| formula | space group | system | theory | valence band maximum below the vacuum level [eV] |
|---|---|---|---|---|
| MgCd4S2Te3 | R3m, #160 | (11-20) surface, film thickness 4.4 Å | HSE06 | 6.24 |